First-principles data

Formula & Symmetry & System & Functional & Remark & Result \\
\hline
Mg11Hg4GeTe16 & C222 & - & HSEsol & - & average volume per atom 34 Å^3/atom \\
(02-21) In9Sn7PTe15 surface & R-3m & - & r²SCAN & - & r2SCAN-calculated energy of nondissociative adsorption of H2O -0.41 eV \\
(112) intermetallic WMo surface & Cmmm & - & r²SCAN & - & work function 4.4 eV \\
BaCa7Mn15BeP16 & P3m1 & (10-12) surface & r²SCAN & - & surface energy σ 1.1 J/m2 \\
MgRu16Zn2Si & C2/m & - & r²SCAN & - & density 10.77 g/cm^3; formation energy ΔE_cp relative to the most competing phases 107 meV/atom; cohesive energy per atom 5.51 eV atom⁻¹; total DOS at the Fermi energy 0.71 per eV per atom \\
rock-salt VC & - & H in an interstitial position (H_i) & r²SCAN & - & H binding energy (one added atom) -1.69 eV; ΔV on adding one H atom 3.6 Å³ \\
Cu3Be2B3Te8 & Pc & H in an interstitial position (H_i) & a hydrogen-like model (on r²SCAN+rVV10's band mass) & a hydrogen-like estimate & deepest defect level measured from the nearest band edge 0.05 eV; acceptor ionization energy ΔE_A from the valence band edge 0.05 eV \\
intermetallic CoPd9 & P4/mmm & - & r²SCAN & - & E_form 0.0 eV atom⁻¹ \\
Cu2ThTi2O7 (copper thorium titanium oxide) & Cmcm & (100) surface plane & r²SCAN & may be polar & surface energy σ 2.1 J/m2 \\
Rb4CaCl6 & R-3c & - & EOM-CCSD & - & mean F-center absorption energy (EOM-CCSD) 2.84 eV; lowest F-center absorption energy (EOM-CCSD) 2.68 eV; F-centre absorption band splitting by equation-of-motion CCSD 0.38 eV \\
Be2NiAl2GeO8 & P21/m & (10-1) surface & r²SCAN+U & - & ionization potential (IP) 5.9 eV \\
BaYSnP3 (barium yttrium tin phosphide) & Cmcm & - & r²SCAN & - & magnetic moment per atom 0.0 μB per atom \\
BaSc2O4 (barium scandium oxide) & C2/c & - & r²SCAN & - & density 4.94 g/cm^3; formation energy ΔE_cp relative to the most competing phases -1 meV/atom; cohesive energy per atom 6.67 eV atom⁻¹ \\
Zr4SnB2N2 & P-6m2 & - & r²SCAN & - & E_form -1.3 eV atom⁻¹ \\
intermetallic Mg7Pt23Au4 & Cmmm & face: (0 1 0) & r²SCAN & - & surface energy of the most stable (010) termination 1.02 J/m2 \\
intermetallic Zr2Cd3 & I4/mmm & - & PBEsol & - & density 8.26 g/cm^3; formation energy ΔE_cp relative to the most competing phases 35 meV/atom; total DOS at the Fermi energy 0.57 per eV per atom \\
In2AsP & I-42d & (110) surface & r²SCAN & on (110), nearest to In and P & dissociative chemisorption energy of CH4 with fragments on neighbouring sites at the r²SCAN level 0.28 eV \\
(10-11) intermetallic K2Ag surface & P6_3/mmc & - & r²SCAN+rVV10 & - & work function 2.3 eV \\
GeSiSb2As2 & Pbam & - & r²SCAN & - & shear modulus μ 14 GPa; Young's modulus E 34 GPa \\
Rb2Na2Bi2Si2O7(CO3)2 & C2 & - & r²SCAN+rVV10 & - & E_form -2.1 eV atom⁻¹ \\
HgIn16Ge7S32 & C2/m & - & r²SCANh & - & magnetic moment per atom 0.0 μB per atom \\
CaGe2O5 & P-1 & - & r²SCAN & - & compression modulus 135 GPa \\
NiPd2Te4 (nickel palladium telluride) & C2/m & (010) surface plane, slab: large & RPBE & - & RPBE-calculated hydrogen adsorption energy ΔE_H* 0.20 eV; RPBE adsorption energy of CO -0.73 eV; RPBE adsorption energy difference ΔE_H − ΔE_CO 0.92 eV \\
cubic double perovskite Ba2CaOsO6 & - & - & PBEsol & - & E_form -2.4 eV atom⁻¹ \\
CaCu5-type LaNi5 & P6/mmm & - & r²SCAN & - & magnetic moment per atom 0.3 μB per atom \\
intermetallic Ba6Mg21Al2 & I4/mmm & H in an interstitial position (H_i) & r²SCAN & - & H binding energy (one added atom) 0.92 eV; ΔV on adding one H atom -10.8 Å³; change in total cell magnetisation on addition of one hydrogen atom -0.90 μB \\
KCuU2V2O12 & Pc & - & r²SCAN & - & density 4.76 g/cm^3; formation energy ΔE_cp relative to the most competing phases 31 meV/atom; cohesive energy per atom 5.98 eV atom⁻¹ \\
AlSCl7 & Pc & - & HSE06 & - & calculated lowest direct bandgap 4.06 eV \\
Re8Te8Se8AtCl31 & P1 & - & HSE06+D3 & - & average volume per atom 27 Å^3/atom \\
Ra2Ba2O(O2)3 & P2/m & - & r²SCAN+rVV10 & - & magnetic moment per atom 0.0 μB per atom \\
HfSiS4 & C2/m & - & HSE06 & - & calculated lowest direct bandgap 2.30 eV; calculated SOC-corrected band gap 2.26 eV \\
Na5WSbSe8 & I-4m2 & - & r²SCAN+rVV10 & - & density 4.36 g/cm^3; formation energy ΔE_cp relative to the most competing phases 29 meV/atom; cohesive energy per atom 3.39 eV atom⁻¹ \\